Computed values

With DFT (LDA), we obtain for Ga2NP (space group P3m1) an electronic density of states near the Fermi level (within about 0.2 eV) of 0.085 states/eV per atom.

Calculations on cubic perovskite BaMoO3 (space group Pm-3m) (-1% biaxial strain in the (110) plane) with DFT-PBEsol (remark: doubtful: the k-mesh, or the interpolation on it, may be too coarse) yield an electronic density of states near the Fermi level (within about 0.2 eV) of 0.367 states/eV per atom.

With DFT-r2SCAN, we obtain for D022 TaAl<sub>3</sub> (space group I4/mmm) (+1% uniaxial strain along [001]) an electronic density of states near the Fermi level (within about 0.2 eV) of 0.141 states/eV per atom.

With DFT (LDA), we obtain for HfTi<sub>2</sub> (space group C2/m) (+2.4% uniaxial strain along [001], other dimensions held) an electronic density of states near the Fermi level (within about 0.2 eV) of 1.181 states/eV per atom.